Computed values

According to DFT (r2SCAN), Fe9LaSi4 (space group I4/mcm) has a density of 6.61 g/cc, an energy relative to the most stable decomposition products of 33 meV/atom, an energy of cohesion of 4.90 eV per atom and a Fermi-level density of states of 0.68 per eV per atom.
According to r2SCANh, In11Ga12Ge2P23 (space group Pm) has a mean atomic volume of 22.7 Å^3/atom.
At the hybrid DFT (HSE06) level, RbAgUTeS2 (space group Cmcm) shows a calculated E_gap of 1.41 eV.
According to DFT (r2SCAN), GeS10Sc2Zr3 (space group C2/m) has a compression modulus of 42 GPa.
At the r2SCAN+rVV10 level, LiPt2 (space group P-3m1) shows an energy relative to the most stable decomposition products of 140 meV/atom and a Fermi-level density of states of 0.45 per eV per atom.
At the DFT (r2SCAN) level, CuO2Pd (space group Pmmm) shows a shear modulus of 37 GPa and an elastic modulus of 103 GPa.
At the DFT (r2SCAN) level, InZr3S6 (space group P-31m) shows a compression modulus of 29 GPa.
According to r2SCAN+D4, GeSe (space group Pmn21) has a magnetic moment per atom of 0.00 Bohr magnetons per atom.
According to DFT (r2SCAN), B6V5 (space group Pmma) has a shear modulus of 250 GPa and an elastic modulus of 582 GPa.
At the r2SCAN+rVV10 level, a (10-17)-oriented surface of As2Ca3Cd2Se2 (space group R-3m) shows a specific surface energy of 0.57 J m-2.
According to r2SCAN+rVV10, ordered HgTe0.8Se0.2 (space group R3m) has an elongation ratio of the Wulff shape of 1.04, a degree of flatness of the equilibrium particle shape of 1, a Wulff area fraction of the main facet family of 51 %, a Wulff-shape surface energy Σγ_hkl A_hkl/ΣA_hkl of 0.26 J m-2, a formation energy of a 5 nm nanoparticle of -0.094 eV per atom and a sphericity of the Wulff shape of 0.90.
At the r2SCAN+U, scaled to measurement level, Cs2MgS4Si (space group P2/c) shows an E_em(Mn²⁺) from r²SCAN+U of 1.70 eV.